Relaxed structures from a DFT study of interstitial H near the interface of pseudomorphic Al0.25Ga0.75As on GaAs(001)

They can include metastable forms and reference structures, such as a clean host or a free molecule. Learned potentials proposed many of the starting structures, and made any amorphous part.

A periodic cell (Al24As192Ga168H, charge +1), relaxed in HSE06:
385
Lattice="11.3359 11.3359 0 -11.3359 11.3359 0 0 0 34.0223" pbc="T T T"
As 1.415 1.417 0.696
As -1.416 4.253 0.695
As 4.251 4.253 0.696
As -4.252 7.084 0.694
As 1.415 7.084 0.696
As 7.082 7.085 0.697
As -7.084 9.921 0.695
As -1.416 9.921 0.695
As 4.252 9.921 0.696
As 9.92 9.921 0.696
As -4.253 12.753 0.695
As 1.415 12.752 0.694
As 7.083 12.752 0.695
As -1.416 15.589 0.695
As 4.252 15.589 0.694
As 1.415 18.42 0.695
Ga 0 2.835 2.114
Ga -2.834 5.669 2.113
Ga 2.833 5.669 2.114
Ga -5.668 8.502 2.112
Ga -0.001 8.503 2.114
Ga 5.667 8.502 2.115
Ga -8.502 11.337 2.114
Ga -2.834 11.336 2.113
Ga 2.833 11.336 2.113
Ga 8.501 11.336 2.114
Ga -5.669 14.171 2.114
Ga 0 14.17 2.112
Ga 5.668 14.17 2.113
Ga -2.835 17.004 2.114
Ga 2.834 17.004 2.113
Ga 0 19.838 2.114
As -1.416 1.416 3.53
As -4.251 4.252 3.529
As 1.416 4.252 3.531
As -7.083 7.084 3.528
As -1.416 7.085 3.53
As 4.251 7.084 3.531
As -9.919 9.919 3.53
As -4.251 9.919 3.53
As 1.416 9.92 3.53
As 7.084 9.919 3.53
As -7.084 12.752 3.531
As -1.416 12.752 3.53
As 4.252 12.752 3.529
As -4.252 15.588 3.531
As 1.417 15.586 3.528
As -1.416 18.42 3.53
Ga 0 0 4.946
Ga -2.834 2.834 4.944
Ga 2.834 2.834 4.945
Ga -5.667 5.668 4.945
Ga 0 5.668 4.946
Ga 5.668 5.668 4.946
Ga -8.5 8.501 4.942
Ga -2.834 8.502 4.944
Ga 2.834 8.502 4.944
Ga 8.502 8.502 4.944
Ga -5.667 11.335 4.945
Ga 0 11.336 4.946
Ga 5.668 11.336 4.945
Ga -2.833 14.169 4.944
Ga 2.834 14.169 4.943
Ga 0.001 17.002 4.944
As 1.418 1.416 6.363
As -1.417 4.25 6.362
As 4.252 4.25 6.364
As -4.25 7.084 6.362
As 1.418 7.085 6.363
As 7.086 7.084 6.363
As -7.084 9.917 6.362
As -1.417 9.918 6.363
As 4.252 9.918 6.362
As 9.92 9.918 6.362
As -4.249 12.752 6.362
As 1.418 12.753 6.362
As 7.085 12.753 6.361
As -1.415 15.585 6.362
As 4.252 15.586 6.361
As 1.42 18.418 6.358
Ga 0 2.832 7.777
Ga -2.834 5.667 7.776
Ga 2.835 5.667 7.777
Ga -5.667 8.5 7.777
Ga 0.001 8.501 7.777
Ga 5.67 8.502 7.776
Ga -8.501 11.333 7.776
Ga -2.833 11.335 7.777
Ga 2.835 11.336 7.776
Ga 8.502 11.336 7.775
Ga -5.666 14.168 7.776
Ga 0.001 14.169 7.777
Ga 5.669 14.169 7.775
Ga -2.832 17.002 7.776
Ga 2.836 17.003 7.775
Ga 0.004 19.834 7.771
As -1.417 1.415 9.195
As -4.251 4.25 9.194
As 1.419 4.249 9.195
As -7.084 7.083 9.195
As -1.416 7.083 9.195
As 4.253 7.083 9.195
As -4.25 9.918 9.196
As 1.418 9.918 9.195
As 7.087 9.919 9.195
As -7.081 12.749 9.194
As -1.416 12.752 9.196
As 4.252 12.753 9.194
As -4.247 15.583 9.194
As 1.419 15.586 9.195
As -1.411 18.418 9.191
As 1.419 21.248 9.191
Ga -0.001 5.664 10.607
Ga -8.501 8.499 10.61
Ga -2.834 8.499 10.609
Ga 2.838 8.503 10.607
Ga -5.666 11.333 10.611
Ga 0.003 11.336 10.609
Ga 5.67 11.338 10.607
Ga -8.5 14.164 10.605
Ga -2.831 14.168 10.611
Ga 2.837 14.171 10.608
Ga 8.5 14.168 10.608
Ga -5.663 17.001 10.605
Ga 0.003 17.003 10.61
Ga 5.667 17.001 10.608
Ga -2.824 19.838 10.601
Ga -0.001 22.662 10.601
As -1.417 4.248 12.028
As -4.252 7.084 12.028
As 1.42 7.082 12.025
As -7.083 9.915 12.03
As -1.415 9.917 12.028
As 4.254 9.919 12.028
As -9.913 12.736 12.016
As -4.247 12.749 12.031
As 1.418 12.754 12.028
As 7.085 12.752 12.03
As -7.076 15.578 12.023
As -1.413 15.585 12.03
As 4.251 15.588 12.031
As -4.235 18.415 12.016
As 1.417 18.421 12.03
As -1.416 21.254 12.03
Ga -0.004 2.805 13.419
Ga -2.841 5.662 13.439
Ga 2.841 5.66 13.426
Ga -5.669 8.497 13.445
Ga 0.003 8.499 13.434
Ga 5.696 8.506 13.419
Ga -8.502 11.328 13.444
Ga -2.83 11.332 13.446
Ga 2.839 11.344 13.439
Ga 8.503 11.335 13.444
Ga -5.663 14.165 13.446
Ga 0.004 14.171 13.445
Ga 5.668 14.17 13.443
Ga -2.826 17.004 13.444
Ga 2.833 17.005 13.444
Ga 0.001 19.837 13.446
As 1.434 4.208 14.826
As 4.292 7.069 14.827
As -1.417 1.414 14.866
As -4.252 4.25 14.867
As -7.089 7.087 14.866
As -1.419 7.087 14.859
As -9.919 9.917 14.867
As -4.248 9.915 14.866
As 1.415 9.921 14.859
As 7.087 9.919 14.866
As -7.08 12.743 14.861
As -1.414 12.751 14.866
As 4.251 12.755 14.867
As -4.242 15.581 14.862
As 1.416 15.591 14.866
As -1.416 18.422 14.867
Ga -0.039 5.582 16.199
Ga 2.919 8.541 16.201
Ga -2.856 8.478 16.283
Ga 8.506 8.504 16.283
Ga -5.671 11.327 16.284
Ga 5.673 11.343 16.278
Ga 0.024 11.359 16.282
Ga -8.497 14.148 16.282
Ga -2.825 14.173 16.286
Ga 2.838 14.181 16.278
Ga 8.496 14.165 16.28
Ga -5.647 17 16.282
Ga 0.001 17.008 16.285
Ga 5.658 16.999 16.276
Ga 2.83 19.837 16.285
Ga -0.002 22.667 16.282
As 1.638 6.863 17.484
As -1.42 4.245 17.709
As -4.274 7.086 17.706
As -7.09 9.921 17.705
As 4.258 9.924 17.709
As 9.92 9.919 17.705
As -1.472 9.975 17.679
As -9.92 12.747 17.704
As -4.263 12.764 17.694
As 1.414 12.775 17.706
As 7.085 12.752 17.706
As -7.055 15.558 17.691
As -1.418 15.594 17.706
As 4.249 15.59 17.707
As -4.247 18.422 17.704
As 1.414 18.423 17.705
H 0.739 7.756 18.34
Ga 0.001 2.822 19.122
Ga -2.86 5.666 19.102
Ga -5.683 8.508 19.131
Ga 5.679 8.502 19.122
Ga -8.504 11.335 19.128
Ga 8.503 11.334 19.122
Ga -2.877 11.38 19.143
Ga 2.837 11.364 19.101
Ga -5.658 14.161 19.136
Ga -0.008 14.185 19.132
Ga 5.667 14.172 19.12
Ga -2.833 17.007 19.129
Ga 2.83 17.008 19.123
Ga -0.001 19.839 19.125
Ga 2.911 5.59 19.174
Ga -0.323 8.829 19.452
As -4.253 4.253 20.546
As -9.922 9.921 20.546
As 7.085 9.922 20.545
As -7.09 12.755 20.548
As 4.251 12.755 20.546
As 9.919 12.75 20.545
As -4.255 15.595 20.548
As 1.414 15.595 20.548
As -1.416 18.422 20.546
As 4.246 18.421 20.548
As 1.406 4.247 20.551
As -1.477 7.06 20.602
As 4.257 7.094 20.551
As -4.267 9.927 20.553
As 1.446 9.982 20.605
As -1.422 12.765 20.554
Al -0.001 -0.001 21.963
Ga -2.834 2.832 21.963
Ga 2.832 2.831 21.977
Al 0.015 5.669 21.987
Al 5.67 5.671 21.973
Ga -8.507 8.505 21.968
Ga -2.885 8.519 22.016
Ga 2.836 8.483 21.997
Ga 8.503 8.503 21.966
Al -5.68 11.344 21.974
Al 5.669 11.336 21.96
Al -0.013 11.386 22.011
Ga -2.842 14.183 21.977
Ga 2.832 14.178 21.965
Al -0.003 17.009 21.966
Al 5.662 17.006 21.96
As 1.409 1.414 23.383
As -1.419 4.254 23.378
As 4.25 4.257 23.382
As -4.28 7.077 23.405
As 1.409 7.086 23.402
As 7.082 7.088 23.382
As -7.09 9.924 23.384
As -1.423 9.931 23.391
As 4.253 9.927 23.381
As 9.92 9.924 23.379
As -4.259 12.757 23.383
As 1.42 12.778 23.404
As 7.08 12.752 23.377
As -1.417 15.598 23.384
As 4.252 15.592 23.379
As 1.411 18.422 23.38
Ga -0.002 2.835 24.804
Ga -2.835 5.668 24.808
Ga 2.838 5.664 24.815
Ga -5.686 8.511 24.819
Ga -0.009 8.512 24.818
Ga 5.668 8.505 24.806
Ga -8.507 11.339 24.807
Ga -2.844 11.348 24.814
Ga 2.833 11.34 24.81
Ga 8.501 11.338 24.8
Ga -5.672 14.174 24.808
Ga -0.007 14.189 24.818
Ga 5.666 14.172 24.8
Ga -2.837 17.01 24.807
Ga 2.83 17.008 24.801
Ga -0.003 19.841 24.803
As -1.419 1.417 26.219
As 1.411 4.253 26.223
As -1.42 7.085 26.225
As 4.252 7.088 26.223
As -9.925 9.923 26.221
As -4.258 9.925 26.225
As 1.413 9.927 26.225
As 7.082 9.925 26.219
As -7.087 12.754 26.222
As -1.419 12.759 26.226
As 4.254 12.755 26.221
As -4.256 15.594 26.222
As 1.415 15.6 26.228
As 7.081 15.589 26.22
As -1.417 18.424 26.221
As 4.244 18.42 26.227
Al -0.003 0.002 27.637
Ga -2.836 2.835 27.639
Ga 2.832 2.835 27.642
Al -5.67 5.67 27.637
Al -0.002 5.67 27.64
Al 5.666 5.671 27.64
Ga -2.839 8.506 27.642
Ga 2.832 8.504 27.642
Ga 8.5 8.505 27.639
Al -5.673 11.341 27.641
Al -0.004 11.342 27.641
Al 5.668 11.339 27.638
Ga -2.839 14.176 27.643
Ga 2.832 14.173 27.639
Al -0.003 17.012 27.642
Ga 2.827 19.841 27.642
As 1.412 1.416 29.051
As -1.417 4.254 29.05
As 4.251 4.256 29.052
As -4.256 7.084 29.051
As 1.413 7.085 29.052
As 7.081 7.086 29.051
As -7.086 9.923 29.052
As -1.417 9.924 29.051
As 4.252 9.924 29.051
As 9.919 9.924 29.051
As -4.257 12.754 29.053
As 1.414 12.755 29.052
As 7.082 12.753 29.052
As -1.417 15.593 29.052
As 4.252 15.591 29.051
As 1.411 18.423 29.056
Ga -0.002 2.836 30.472
Ga -2.835 5.669 30.471
Ga 2.832 5.67 30.473
Ga -5.671 8.504 30.471
Ga -0.002 8.505 30.472
Ga 5.666 8.504 30.472
Ga -8.505 11.338 30.472
Ga -2.837 11.339 30.472
Ga 2.833 11.338 30.472
Ga 8.501 11.338 30.472
Ga -5.67 14.173 30.473
Ga -0.002 14.173 30.472
Ga 5.667 14.171 30.471
Ga -2.836 17.007 30.473
Ga 2.832 17.006 30.472
Ga -0.004 19.842 30.474
As -1.416 1.416 31.889
As -4.254 4.254 31.888
As 1.413 4.255 31.889
As -7.084 7.084 31.888
As -1.416 7.084 31.888
As 4.252 7.085 31.889
As -9.923 9.923 31.89
As -4.255 9.922 31.888
As 1.414 9.923 31.888
As 7.081 9.923 31.889
As -7.085 12.752 31.889
As -1.416 12.753 31.888
As 4.252 12.752 31.888
As -4.255 15.592 31.889
As 1.414 15.591 31.889
As -1.417 18.421 31.89
Al -0.001 0.002 33.306
Ga -2.835 2.835 33.303
Ga 2.833 2.836 33.304
Al -5.668 5.669 33.304
Al -0.001 5.669 33.304
Al 5.666 5.67 33.305
Ga -8.503 8.503 33.303
Ga -2.835 8.503 33.302
Ga 2.833 8.503 33.303
Ga 8.5 8.503 33.304
Al -5.669 11.337 33.304
Al -0.001 11.337 33.303
Al 5.667 11.337 33.305
Ga -2.836 14.172 33.303
Ga 2.833 14.171 33.303
Al -0.001 17.005 33.304

A periodic cell (Al24As192Ga168H, net moment 1 μB), relaxed in HSE06:
385
Lattice="11.3359 11.3359 0 -11.3359 11.3359 0 0 0 34.0223" pbc="T T T"
As -1.414 4.252 0.696
As -4.25 7.082 0.697
As 1.417 7.083 0.694
As -7.079 9.918 0.7
As -1.413 9.919 0.695
As 4.253 9.919 0.694
As -4.249 12.749 0.697
As 1.417 12.75 0.696
As -9.918 12.75 0.697
As 7.084 12.75 0.696
As -7.081 15.587 0.695
As -1.413 15.585 0.697
As 4.254 15.586 0.697
As -4.25 18.418 0.695
As 1.418 18.415 0.7
As -1.414 21.254 0.697
Ga 0.001 2.834 2.114
Ga -2.832 5.667 2.116
Ga 2.835 5.668 2.113
Ga -5.665 8.5 2.118
Ga 0.002 8.501 2.114
Ga 5.669 8.501 2.113
Ga -8.5 11.335 2.115
Ga -2.832 11.334 2.116
Ga 2.835 11.334 2.114
Ga 8.502 11.335 2.114
Ga -5.666 14.169 2.114
Ga 0.002 14.168 2.116
Ga 5.669 14.168 2.116
Ga -2.833 17.002 2.114
Ga 2.836 17.001 2.118
Ga 0.001 19.836 2.115
As -1.417 1.417 3.53
As -4.252 4.252 3.531
As 1.416 4.253 3.529
As -7.084 7.084 3.533
As -1.416 7.085 3.531
As 4.251 7.085 3.53
As -9.92 9.92 3.531
As -4.25 9.92 3.533
As 1.416 9.92 3.531
As 7.082 9.92 3.529
As -7.084 12.753 3.531
As -1.416 12.752 3.532
As 4.251 12.752 3.531
As -4.252 15.588 3.531
As 1.416 15.586 3.533
As -1.417 18.42 3.531
Ga -0.001 0.001 4.946
Ga -2.835 2.835 4.947
Ga 2.833 2.837 4.944
Ga -5.668 5.668 4.949
Ga 0 5.669 4.948
Ga 5.667 5.669 4.947
Ga -8.503 8.503 4.947
Ga -2.833 8.503 4.948
Ga 2.833 8.503 4.947
Ga 8.499 8.503 4.944
Ga -5.668 11.337 4.948
Ga 0 11.336 4.949
Ga 5.667 11.336 4.948
Ga -2.835 14.171 4.947
Ga 2.833 14.169 4.948
Ga -0.001 17.004 4.948
As 1.414 1.422 6.36
As -1.419 4.253 6.363
As 4.248 4.254 6.362
As -4.252 7.087 6.364
As 1.415 7.088 6.364
As 7.082 7.088 6.362
As -7.087 9.921 6.363
As -1.419 9.921 6.366
As 4.248 9.921 6.364
As 9.914 9.922 6.36
As -4.253 12.756 6.364
As 1.415 12.755 6.366
As 7.082 12.755 6.363
As -1.42 15.589 6.364
As 4.249 15.588 6.364
As 1.414 18.423 6.363
Ga -0.002 2.837 7.779
Ga -2.835 5.671 7.78
Ga 2.832 5.671 7.781
Ga -5.67 8.505 7.78
Ga -0.002 8.504 7.782
Ga 5.665 8.505 7.781
Ga -8.505 11.342 7.775
Ga -2.836 11.339 7.781
Ga 2.832 11.338 7.782
Ga 8.498 11.338 7.779
Ga -5.672 14.174 7.779
Ga -0.003 14.172 7.781
Ga 5.665 14.171 7.78
Ga -2.838 17.008 7.779
Ga 2.831 17.006 7.78
Ga -0.006 19.841 7.775
As -1.421 1.421 9.194
As -4.254 4.254 9.195
As 1.413 4.255 9.197
As -7.089 7.089 9.195
As -1.421 7.088 9.198
As 4.246 7.09 9.198
As -9.928 9.928 9.187
As -4.255 9.923 9.197
As 1.413 9.923 9.199
As 7.081 9.923 9.197
As -7.091 12.759 9.194
As -1.421 12.757 9.198
As 4.248 12.757 9.198
As -4.257 15.593 9.195
As 1.413 15.591 9.197
As -1.423 18.427 9.194
Ga -0.006 0.006 10.611
Ga -2.838 2.837 10.611
Ga 2.829 2.839 10.614
Ga -5.671 5.671 10.61
Ga -0.004 5.672 10.615
Ga 5.663 5.673 10.614
Ga -8.513 8.513 10.598
Ga -2.839 8.505 10.614
Ga 2.83 8.506 10.616
Ga 8.497 8.507 10.614
Ga -5.675 11.342 10.61
Ga -0.005 11.34 10.615
Ga 5.664 11.34 10.615
Ga -2.841 14.177 10.61
Ga 2.83 14.175 10.614
Ga -0.006 17.011 10.61
As 1.409 1.422 12.03
As -1.423 4.253 12.029
As 4.244 4.258 12.031
As -4.257 7.088 12.029
As 1.411 7.09 12.032
As 7.078 7.092 12.031
As -7.102 9.926 12.018
As -1.423 9.924 12.031
As 4.245 9.925 12.032
As 9.914 9.926 12.03
As -4.261 12.762 12.025
As 1.412 12.759 12.031
As 7.082 12.758 12.029
As -1.427 15.597 12.025
As 4.248 15.593 12.029
As 1.409 18.438 12.018
Ga -0.007 2.838 13.448
Ga -2.839 5.67 13.446
Ga 2.828 5.674 13.45
Ga -5.691 8.506 13.429
Ga -0.008 8.506 13.449
Ga 5.662 8.508 13.449
Ga -8.511 11.341 13.446
Ga -2.845 11.345 13.44
Ga 2.83 11.344 13.449
Ga 8.498 11.343 13.448
Ga -5.676 14.177 13.448
Ga -0.009 14.181 13.44
Ga 5.666 14.175 13.446
Ga -2.841 17.011 13.448
Ga 2.83 17.027 13.429
Ga -0.005 19.847 13.446
As -4.286 9.931 14.835
As 1.405 15.622 14.835
As -1.421 1.421 14.869
As -4.255 4.254 14.867
As 1.409 4.256 14.865
As -7.09 7.09 14.864
As -1.427 7.089 14.864
As 4.243 7.093 14.867
As -9.923 9.923 14.866
As 1.409 9.927 14.865
As 7.079 9.927 14.865
As -7.097 12.761 14.863
As -1.43 12.766 14.855
As 4.247 12.763 14.864
As -4.26 15.596 14.866
As -1.425 18.433 14.863
Ga -2.883 8.509 16.239
Ga 2.827 14.219 16.239
Ga -0.003 0.003 16.285
Ga -2.838 2.838 16.287
Ga 2.825 2.84 16.284
Ga -5.671 5.671 16.286
Ga -0.005 5.673 16.284
Ga 5.66 5.676 16.285
Ga -8.506 8.505 16.284
Ga 2.825 8.511 16.283
Ga 8.495 8.51 16.284
Ga -5.682 11.343 16.278
Ga -0.014 11.35 16.27
Ga 5.663 11.341 16.284
Ga -2.843 14.179 16.282
Ga -0.007 17.017 16.277
As -1.483 9.933 17.637
As 1.403 12.819 17.637
As 1.414 1.418 17.703
As -1.418 4.254 17.705
As 4.241 4.26 17.701
As -4.254 7.088 17.699
As 1.415 7.088 17.705
As 7.076 7.095 17.701
As -7.088 9.922 17.702
As 4.247 9.921 17.705
As 9.917 9.922 17.703
As -4.267 12.761 17.695
As 7.081 12.754 17.705
As -1.426 15.602 17.695
As 4.248 15.59 17.699
As 1.413 18.423 17.702
Ga -0.094 8.494 19.026
Ga 2.841 11.43 19.026
Ga -0.002 2.834 19.122
Ga -2.834 5.671 19.123
Ga 2.828 5.666 19.134
Ga -5.67 8.503 19.119
Ga 5.67 8.508 19.134
Ga -8.504 11.338 19.122
Ga -2.849 11.346 19.112
Ga 8.502 11.338 19.122
Ga -5.678 14.177 19.119
Ga -0.01 14.185 19.112
Ga 5.665 14.17 19.123
Ga -2.841 17.014 19.119
Ga 2.832 17.006 19.119
Ga -0.002 19.839 19.122
As 1.082 10.254 20.202
As -1.415 1.415 20.544
As 1.418 4.244 20.547
As -4.253 4.253 20.541
As 4.309 7.027 20.542
As -7.084 7.084 20.54
As -1.408 7.086 20.545
As -9.921 9.92 20.543
As -4.253 9.922 20.539
As 7.092 9.918 20.547
As 4.25 12.744 20.545
As -7.082 12.751 20.543
As -1.469 12.804 20.53
As -4.256 15.592 20.535
As 1.414 15.589 20.539
As -1.415 18.418 20.543
H 2.073 9.264 21.217
Ga -2.834 2.834 21.962
Al -5.668 5.668 21.957
Al 0.014 5.663 21.962
Ga -8.501 8.501 21.959
Ga -2.833 8.505 21.956
Al -11.335 11.335 21.96
Al -5.665 11.336 21.96
Al 5.673 11.322 21.962
Al -0.083 11.419 21.963
Ga -8.495 14.165 21.968
Ga -2.86 14.196 21.961
Ga 2.831 14.169 21.956
Al -5.641 16.978 21.975
Al 0 17.001 21.96
Ga -2.829 19.831 21.968
Ga 3.034 8.302 22.169
As -1.41 4.252 23.375
As 1.427 7.007 23.449
As -4.25 7.082 23.373
As -7.08 9.919 23.375
As -1.402 9.91 23.374
As 4.33 9.909 23.449
As -9.918 12.746 23.379
As -4.247 12.745 23.379
As 1.426 12.738 23.374
As 7.084 12.746 23.375
As -7.073 15.574 23.39
As -1.409 15.583 23.379
As 4.255 15.586 23.372
As -4.238 18.409 23.39
As 1.417 18.416 23.375
As -1.41 21.254 23.379
Ga 0.004 2.829 24.8
Ga -2.831 5.666 24.794
Ga -5.665 8.499 24.794
Ga 0.018 8.493 24.804
Ga -8.498 11.331 24.799
Ga -2.825 11.326 24.796
Ga 2.843 11.318 24.804
Ga 8.507 11.332 24.8
Ga -5.66 14.154 24.807
Ga 0.01 14.161 24.796
Ga 5.67 14.167 24.794
Ga -2.818 16.995 24.807
Ga 2.837 17.001 24.794
Ga 0.005 19.834 24.799
Ga 2.848 5.612 24.854
Ga 5.725 8.488 24.854
As -1.411 1.411 26.219
As -4.249 4.249 26.214
As -7.079 7.079 26.214
As -1.409 7.077 26.217
As 4.269 7.067 26.234
As -9.916 9.916 26.219
As -4.247 9.914 26.216
As 1.424 9.912 26.226
As -7.078 12.739 26.225
As -1.407 12.743 26.215
As 4.259 12.745 26.217
As -4.244 15.58 26.221
As 1.422 15.583 26.216
As -1.403 18.414 26.225
As 1.417 4.214 26.255
As 7.122 9.919 26.255
Ga -2.831 2.831 27.632
Al -5.664 5.664 27.631
Al 0.003 5.66 27.638
Ga -8.496 8.497 27.634
Ga -2.829 8.495 27.633
Ga 2.846 8.49 27.64
Al -11.33 11.33 27.636
Al -5.661 11.326 27.636
Al 0.005 11.331 27.635
Al 5.676 11.333 27.638
Ga -2.826 14.162 27.634
Ga 2.841 14.165 27.633
Al -5.655 16.991 27.647
Al 0.01 16.997 27.636
Ga -8.494 14.141 27.659
Ga -2.805 19.83 27.659
As -4.249 7.077 29.048
As -1.41 9.915 29.048
As -4.246 12.744 29.05
As 1.421 12.747 29.048
As -1.408 15.583 29.05
As 4.259 15.585 29.048
As -1.413 4.248 29.052
As 1.42 7.076 29.051
As -7.078 9.913 29.051
As 4.26 9.916 29.051
As -9.918 12.732 29.066
As 7.088 12.75 29.052
As -7.076 15.577 29.057
As -4.241 18.412 29.057
As 1.423 18.414 29.051
As -1.396 21.254 29.066
Ga 0.003 2.829 30.472
Ga -2.832 5.663 30.47
Ga 2.839 5.661 30.47
Ga -5.663 8.495 30.47
Ga 0.004 8.497 30.468
Ga 5.675 8.497 30.47
Ga -8.495 11.322 30.479
Ga -2.829 11.33 30.469
Ga 2.839 11.332 30.468
Ga 8.507 11.333 30.472
Ga -5.66 14.161 30.474
Ga 0.006 14.165 30.469
Ga 5.673 14.168 30.47
Ga -2.825 16.996 30.474
Ga 2.841 16.999 30.47
Ga 0.014 19.831 30.479
As -1.412 1.412 31.892
As 1.418 4.249 31.889
As -4.251 4.251 31.89
As -7.078 7.078 31.89
As -1.412 7.079 31.887
As 4.257 7.079 31.888
As -9.913 9.913 31.901
As -4.249 9.917 31.888
As 1.418 9.918 31.887
As 7.087 9.918 31.889
As -7.078 12.744 31.892
As -1.41 12.746 31.887
As 4.257 12.748 31.887
As -4.247 15.583 31.891
As 1.419 15.585 31.888
As -1.408 18.414 31.892
Ga -2.832 2.832 33.304
Al -5.664 5.665 33.306
Al 0.003 5.665 33.303
Ga -8.494 8.494 33.31
Ga -2.831 8.498 33.303
Ga 2.837 8.499 33.3
Al -11.332 11.332 33.306
Al -5.663 11.331 33.306
Al 0.004 11.332 33.303
Al 5.671 11.334 33.303
Ga -8.498 14.166 33.303
Ga -2.829 14.165 33.304
Ga 2.837 14.167 33.303
Al -5.664 17 33.303
Al 0.005 16.999 33.306
Ga -2.83 19.834 33.303
